Within r2SCAN, trigonal KNaGa₂O₇B₂ (P-31c) is found to have a volume per atom of 12.5 Å^3/atom.
Within HSE06+D3, trigonal In₂SrSiSeS₅ (P3₁) is found to have a calculated energy gap of 2.73 eV.
Within r2SCAN, VIrGe (F-43m) is found to have a mass per unit volume of 10.77 g cm⁻³ and a cohesion energy of 5.79 eV atom⁻¹.
Within r2SCAN, tetragonal NbTa₂Ti₁₃N₁₆ (P4/mmm) is found to have a shear modulus μ of 187 GPa and a Young's modulus of 467 GPa.
cubic Sr₄LiB₃N₆ (Im-3m) was studied in HSE06, where its calculated energy gap equals 3.25 eV.
w-BN was studied in r2SCAN+rVV10, without spin-orbit coupling, averaged at 300 K, over all directions, where its ⟨m_h*⟩ equals 0.92 m_0.
Within r2SCAN, BiSbO3 (Imma) (remark: with spin-orbit coupling) is found to have an energy relative to competing phases of 61 meV atom⁻¹.
Within r2SCAN, the (10-10) facet of hexagonal Al₆Nb₃ZrSc₄ (P6mm) is found to have an E_surf of 1.85 J/m^2.